First-principles data

With SevenNet-0 (machine-learned potential), we obtain for MgLa<sub>3</sub>Y<sub>2</sub> (P4/mmm, No. 123) a heat of formation of 0.0 eV atom⁻¹. Calculations on Ag2SiSe3 (C2/c) with hybrid DFT (HSE06) yield a calculated smallest direct gap of 1.111 eV. With PET-OMat-S (machine-learned potential), we obtain for Ga<sub>7</sub>P<sub>4</sub>N<sub>3</sub> (R3m, No. 160) an elastic stiffness coefficient c<sub>44</sub> of 50.71 GPa, a Poisson's ratio (Voigt–Reuss–Hill average) of 0.245, a hardness (Vickers, empirical estimate) of 8.476 GPa, a longitudinal wave speed c<sub>L</sub> in a polycrystal of 6.005 km s⁻¹, a polycrystalline shear wave velocity of 3.489 km s⁻¹ and a Θ<sub>D</sub> (elastic) of 449.8 K. Calculations on ordered CdGe<sub>0.5</sub>Si<sub>0.5</sub>As<sub>2</sub> (I-4, No. 82) with DFT-PBEsol yield a compression modulus of 64 GPa. Calculations on BeZn4S5 (I-4m2) with HISS (remark: without LO-TO splitting) yield a highest phonon wavenumber at q = 0 (without LO–TO splitting) of 583 1/cm. With RPA@r2SCAN, we obtain for BaAg<sub>2</sub>Ge<sub>2</sub> (I4/mmm, No. 139) (remark: doubtful: it includes the strain energy of another functional's geometry) a heat of formation of -0.3 eV atom⁻¹. Calculations on In<sub>2</sub>Al<sub>2</sub>P<sub>3</sub>N (Pmm2, No. 25) with PET-OMat-S+D3(BJ) (machine-learned potential) yield a cell volume per atom of 20 A^3/atom. Calculations on Na<sub>2</sub>HgSiS<sub>4</sub> (I-42m, No. 121) (-4.5% [110] uniaxial strain) with hybrid DFT (HSE06) yield a calculated band-gap energy of 2.3 eV.